Calculated properties

compound	case	method	remark	thermochemical threshold energy at 0 K [eV]
the gas-phase dissociative electron attachment e⁻ + Si(NH2)(OMe) → Si(NH2)⁻ + OCH3	-	r2SCAN-D4//ωB97X-D3(BJ)	not checked against measurements; a ground state's spin is unsure	4.16
gas-phase dissociative ionization e⁻ + Co(CO)(NO)(CNMe) → Co(NO)(CNMe)⁺ + CO + 2 e⁻	CNMe: methyl isocyanide	PBE0-D3(BJ)//ωB97X-D3(BJ)	not checked against measurements; a ground state's spin is unsure	7.70